First-principles data

r²SCAN+rVV10 run on OH-functionalized amorphous SiO2 at 4.1 OH/nm², etch step (*O)2SiF2 + Cl2(g) → (*O)SiClF2 + *OCl (Cl2 breaking the Si-O back bond; once the site has reacted with 1 HF), Si site with initial bond lengths Si-F 1.57, 1.58 Å and Si-O 1.61, 1.61 Å, breaking the 1.61 Å bond, 1.45 nm² cell (remark: one patch of a glass that a learned potential made; one site of one small amorphous model; the surface is metastable, as it has a lower form; charges from the smooth valence density) finished: overall Bader (AIM) charge on the atoms of gas-phase origin at the TS geometry = -0.43 e, net Bader charge on the atoms originating from the gas, with the products adsorbed = -0.52 e